Simulation summary

We ran HISS on nickel incorporated on the titanium sublattice in tetragonal SrTiO₃ [I4/mcm] (total magnetization (μB): 1 for q = -1, 2 for q = -2) (remark: one charge is never the lowest (negative U); depends on the cell's size; may include a distortion of the host itself; this method missed its lab check) and found that its E(1−/2−) - E_VBM is 1.06 eV and its E_CBM - E(1−/2−) is 3.00 eV.
We ran HSE06 hybrid DFT on a pair made of titanium incorporated on the hafnium sublattice and a lithium interstitial in m-HfO₂ (total magnetization (μB): 1 for q = +2, 0 for q = +1) (remark: the same atoms are lower as another defect; the host itself traps this carrier about as well) and found that its E(2+/1+) - E_VBM is 0.27 eV and its E_CBM - E(2+/1+) is 5.45 eV.
We ran r2SCAN meta-GGA on a pair made of substitutional aluminum and substitutional zinc in Si (ground-state structure at each charge state q) and found that its E(0/1−) - E_VBM is 0.08 eV, its ∂(ε(0/-1) − E_VBM)/∂P is -3 meV/GPa and its d[EC − ε(0/-1)]/dP is -14 meV/GPa.
We ran HSE06 hybrid DFT on Mn on Ge's site in α-quartz GeO2 [P3121] (remark: less sure for a partly filled d or f shell; a charge may not be stable; the host's gap may be too narrow; this method missed its lab check) and found that its E(1−/2−) - E_VBM is 5.32 eV and its E_CBM - E(1−/2−) is 0.26 eV.
When a molybdenum interstitial in ordered GeSe₀.₇₅S₀.₂₅ [P-1] (ordered phase of the alloy) is calculated with DD-RSH-CAM (remark: a lower state may be missing; less sure for a partly filled d or f shell; a charge may not be stable; this method missed its lab check), the E(0/1−) - E_VBM is 1.06 eV, the E_CBM - E(0/1−) is 0.36 eV, the E(1−/2−) - E_VBM is 1.16 eV and the E_CBM - E(1−/2−) is 0.26 eV.
When Mg on B's site in h-BN [P63/mmc] (net spin 1 μB at charge 0 and 0 μB at charge -1) is calculated with HSE06 hybrid DFT (remark: it has rearranged away from the named sites), the E(0/1−) - E_VBM is 1.84 eV and the E_CBM - E(0/1−) is 3.70 eV.
We ran r²SCAN with HSE06 band edges on potassium incorporated on the lanthanum sublattice in A-type La₂O₃ (remark: r2SCAN misplaces the host's 4f levels; the host's gap may be too narrow; the carriers probably lie mostly on the host's atoms) and found that its E(0/2−) - E_VBM is 1.02 eV and its E_CBM - E(0/2−) is 4.26 eV.
When a pair made of carbon incorporated on the oxygen sublattice and a missing oxygen atom in α-Al₂O₃ [R-3c] (total magnetization (μB): 0 for q = 0, 1 for q = -1) is calculated with HISS (remark: this method missed its lab check), the E(0/1−) - E_VBM is 5.69 eV and the E_CBM - E(0/1−) is 3.75 eV.